Calculated properties

[DFT-r2SCAN] amorphous InGaZnO_x (In/Ga/Zn molar ratio 5/1/6), O atom (bonded to 1 In and 3 Zn at 1.94 to 2.13 Å), defect-free, quenched sample 7 (remark: such values missed their lab check; a learned potential made the glass): C_Q(¹⁷O) = -1.22 MHz, EFG asymmetry parameter η = 0.89
[r²SCAN molecular dynamics] rearranged form of fluorinated wurtzite ZnO(10-10), with F, recoil ejection of Zn from the surface, kick along the outward normal to the Zn atom, which has 4 Zn-F and 1 Zn-O bonds to the surface and lies 1.34 Å below the highest atom, 1.34 nm² cell at 0 K, one trajectory after a recoil of 4.854 eV, the departing fragment being the kicked atoms with any ligands that hung on them, less any that have broken away (remark: may be off, as the trajectory didn't conserve energy well): sum of the atomic-sphere magnetic moments of the departing fragment at 15.32 fs = 0.00 μB, sum of the atomic-sphere magnetic moments of the departing fragment at 33 fs = 0.00 μB, sum of the atomic-sphere magnetic moments of the departing fragment at 50.99 fs = 0.00 μB, sum of the atomic-sphere magnetic moments of the departing fragment at 74.99 fs = 0.00 μB, sum of the atomic-sphere magnetic moments of the departing fragment at 104.99 fs = 0.00 μB, sum of the atomic-sphere magnetic moments of the departing fragment at 152.99 fs = 0.00 μB
[rev-vdW-DF2] α-cristobalite SiO2(101) with 4.9 single silanols per nm², band of the symmetric C-H stretch of CH3 bonded to C (one mode per cell) at the reacting site after the step O-MoCl4* + BEt3 → O-MoEtCl3* + BEt2Cl (earlier: MoCl5 binds at O-H and loses Cl as HCl), 1.6 nm² cell (remark: the product may have lower forms): mean length of the bonds involved in the stretch = 1.105 Å
[rev-vdW-DF2//r²SCAN+rVV10] Ir(111) clean surface, reaction SiCl4 → SiCl3* + Cl* (dissociative adsorption), 1.02 nm² cell (remark: not checked against measurements): E_ads of the unreacted molecule (negative = bound) = -0.84 eV, reaction energy relative to the separated reactants = -1.67 eV, E(product, best site found) − E(separated reactants) = -1.72 eV
[DFT-PBEsol] ZB Al0.75Sc0.25N containing 4.17% zinc and 4.17% hafnium (cation basis), stress-free, one quasi-random Al32Sc12Hf2Zn2N48 cell (remark: not checked against measurements): a = 4.524 Å
[DFT-HSE06] Sn replacing Ga near the amorphous SiO2/amorphous InGaZnO4 interface (structural model 2), 3.9 Å into the amorphous InGaZnO4 from interface 1, at a site bonded to 4 O, Fermi level at the VBM of amorphous InGaZnO4, against grey Sn and α-Ga (remark: one site in one model; a hybrid's energy for a metal is a doubtful reference; not checked against measurements): ΔH_f (q = +1) = -1.32 eV
[DFT-r2SCAN] amorphous In-Zn oxide (In:Zn = 2:1), In atom (bonded to 6 O; 3.48 Å from the defect) at interstitial H (charge +1; as a hydroxyl; nearest metals In at 2.6 Å, In at 2.6 Å, In at 2.9 Å, In at 3.4 Å and In at 3.5 Å) (remark: not checked against measurements; a learned potential made the glass; without the cell's charged background, about 0.2 eV higher per unit of positive charge; with the core hole its sign may differ): initial-state In 1s core-level binding energy shift relative to the In average in the defect-free film = -0.29 eV, initial-state In 1s core-level binding energy shift relative to the same atom in the defect-free structure = -0.07 eV
[transition-state theory on r²SCAN+rVV10] a single Mn adatom on Au(111) under 1.5% of biaxial compression (remark: not checked against measurements; only a scale, as the barrier is under 3 kT): k_hop per path along the easiest direction (T = 25 °C) = 1.4e+11 s⁻¹, k_hop per path along the easiest direction (T = 100 °C) = 2.5e+11 s⁻¹, k_hop per path along the easiest direction (T = 250 °C) = 4.7e+11 s⁻¹, k_hop per path along the easiest direction (T = 400 °C) = 6.7e+11 s⁻¹
[a mean-field microkinetic model on r²SCAN+rVV10//rev-vdW-DF2 (worse than guessing on published processes)] thermal ALD of CoAl on Al/Co-terminated CoAl(110) from Co(tmeda)Cl2, then Al(CH3)3, doses: 10 Pa for 2 s then 100 Pa for 10 s, with 5 s purges, tmeda: tetramethylethylenediamine (remark: this model missed its lab check; the model has no sink for the precursor's carbon, so any that stays limits growth; the slab's lower magnetic state isn't used; no growth of CoAl, with solid C favoured; that may be false, as this functional puts deposition too far uphill; not yet steady): net growth per cycle of aluminum at a deposition temperature of 200 °C = 0.00 atoms/nm², net growth per cycle of cobalt at a deposition temperature of 200 °C = 0.00 atoms/nm²
[RPBE on r²SCAN geometries] MgO [Fm-3m], recoiling Mg atom, bonded to 6 O, 184-atom cell at 0 K, kicked along [-1 0.09 0.76], 37° from pointing at a bonded neighbour, on a line that passes 0.5 Å from the Mg atom 2.9 Å ahead, one trajectory after a recoil of 74 eV (remark: not checked against measurements): highest potential energy of any trajectory frame, referenced to the ideal crystal = 44.80 eV
[harmonic transition-state theory on r²SCAN+rVV10//rev-vdW-DF2] WO(C6H6)* dissociation into WO* and C6H6* on W(110) (remark: the same calculation in rev-vdW-DF2 missed its lab check on barriers): log₁₀(k_−1/s⁻¹), reverse step, per site with θ = 1 for each reacting adsorbate, T = 300 °C = 8.8
[DFT-HSE06] monoclinic gallium sesquioxide, complex of beryllium substituting for gallium and calcium substituting for gallium, charge -1, spin 1/2, on the Ga site with 4 O at a mean 1.84 Å and the Ga site with 6 O at a mean 2.00 Å, about C1 symmetry, nucleus: Ga with 4 O at 1.84 to 1.87 Å, 2.92 Å from the atom with the most spin (remark: the isotropic part lacks core polarization): gallium-69 hyperfine parameter along the principal axis of weakest coupling = -12.6 MHz, ⁶⁹Ga A-tensor eigenvalue of intermediate magnitude = -14.4 MHz, largest-magnitude principal value of the ⁶⁹Ga hyperfine tensor = -14.6 MHz
[rev-vdW-DF2 on r²SCAN+rVV10 geometries] amorphous Ta2O5, reaction Ta-O + HBr → Ta-Br + H-O of one molecule with one Ta-O bond, at one 1.81 Å bond picked as typical, with the attacked Ta bonded to 5 O, and the leaving O to 2 Ta at an angle of 141° to the bond (remark: the same calculation in r2SCAN+rVV10 missed its lab check on reaction energies; a learned potential made the glass; other bonds change too; the search is unsure in glasses with a metal; the molecule splits at another bond first; the attacked bond doesn't fully break; the search may have missed a lower form): reaction energy relative to the gas-phase molecule and the pristine glass (negative = exothermic) = 1.33 eV
[DFT-r2SCAN] nickel monosilicide [Pnma, orthorhombic], freestanding 1.28-nm-thick (100)-oriented thin film, 20 atomic layers, both faces Si-terminated and cut 0.87 Å above the next Ni layer, with 5.4 O atoms/nm² adsorbed in an ordered layer on the top face, 300 K, current along [010], by projection on atomic spheres: layer-resolved ballistic conductance fraction (layer 6 from the top, Ni plane) = 5.8 %, layer-resolved ballistic conductance fraction (layer 7 from the top, Ni plane) = 5.9 %, layer-resolved ballistic conductance fraction (layer 8 from the top, Si plane) = 1.6 %, layer-resolved ballistic conductance fraction (layer 9 from the top, Si plane) = 1.5 %, layer-resolved ballistic conductance fraction (layer 10 from the top, Ni plane) = 6.8 %, layer-resolved ballistic conductance fraction (layer 11 from the top, Ni plane) = 6.8 %
[DFT-HSE06] monoclinic hafnium(IV) oxide, complex of tungsten substituting for hafnium and a hafnium vacancy defect, charge -3, spin 1/2, about C1 symmetry, nucleus: Hf with 7 O at 2.06 to 2.25 Å, 3.48 Å from the atom with the most spin: local spin population from Voronoi analysis = 0.002 electrons, atomic d spin population ρ_d (PAW sphere) = 0.002 electrons
[PBEsol on HSE06 geometries] zincblende gallium monoarsenide, complex of carbon substituting for arsenic and an arsenic vacancy defect, charge -1, spin 1/2, about C1 symmetry, nucleus: Ga with 4 As at 2.45 to 2.48 Å, 4.09 Å from the atom with the most spin (remark: this charge is never the stable one): local spin population from Voronoi analysis = 0.029 electrons